Computed values

Co3CuInBi (P3m1, trigonal) / PET-OMat-S (machine-learned potential) / average volume per atom 14.7 A^3/atom